A defect pair of a W atom occupying a Hf lattice site and a Si atom occupying a Hf lattice site in baddeleyite-type HfO2 (net spin 2 μB at charge -2 and 1 μB at charge -3, in a metastable form at charge -2) was studied in DD-r2SCAN (remark: the pair isn't bound at some charges; such values missed their lab check), where its vertical photoionisation energy for electron release from charge state -3 equals 1.49 eV. A C atom (in C4H13N2OTi; bonded to 3 H and N; C-N 1.47 Å; one of 2 alike) of the adsorbed product of the step O-Ti(NMe2)3* + H2O → O-Ti(NMe2)2(OH)* + HNMe2 (earlier: Ti(NMe2)4 binds at O-H and loses NMe2 as HNMe2) on OH-terminated amorphous Ta2O5 (4.7 OH nm⁻²) (coverage 0.79 per nm²) was studied in r2SCAN+rVV10 (remark: one small patch, and a learned potential made the glass; the surface is metastable, as it has a lower form; the product may have lower forms), where its distance from C to its nearest bonded H neighbour equals 1.09 Å, its largest bonded C–H distance equals 1.10 Å and its z − z(top heavy atom of the adsorbate-free surface) equals -1.7 Å.